Calculated properties

r2SCAN on HSE06 geometries gives Al on Ti's site in rutile TiO2 in P42/mnm (charge +1, spin 1, about Cs symmetry, nucleus: O with 1 Al at 1.95 Å and 2 Ti at 2.15 Å, with the most spin, mean of 2 alike) a quadrupole coupling eQVzz/h of ¹⁷O of -12.6 MHz and a net spin on the atom (in its Voronoi cell) of 0.796 electrons.
r2SCAN on HSE06 geometries gives the C-Mg pair (C_O–Mg_Si) in α-quartz silica in P3₂21 (charge 0, spin 1, about C1 symmetry, nucleus: O with 2 Si at 1.61 to 1.62 Å, 3.09 Å from the atom with the most spin) (remark: the ground state is unsure) a quadrupole coupling eQVzz/h of ¹⁷O of -5.25 MHz and a net spin on the atom (in its Voronoi cell) of 0.018 electrons.
DD-PBE0 on HSE06 geometries predicts that Fe on Hf's site in HfZrO4 in Pc (polar orthorhombic phase, Hf and Zr in alternate (001) planes, charge +2, spin 2, about C1 symmetry, nucleus: O with 1 Fe at 1.88 Å, 1 Hf at 2.16 Å and 1 Zr at 2.33 Å, 1.88 Å from the atom with the most spin) (remark: a lower, rearranged state exists; the ground state is unsure; the sign means little, as η is near 1) has a quadrupole coupling eQVzz/h of ¹⁷O of 5.80 MHz.
r2SCAN on HSE06 geometries gives an interstitial Ru atom in monoclinic hafnium oxide (charge -1, spin 1/2, about C1 symmetry, nucleus: O with 3 Hf at 2.03 to 2.12 Å, 2.85 Å from the atom with the most spin) (remark: this charge is never the stable one) a quadrupole coupling eQVzz/h of ¹⁷O of -0.62 MHz and a net spin on the atom (in its Voronoi cell) of 0.048 electrons.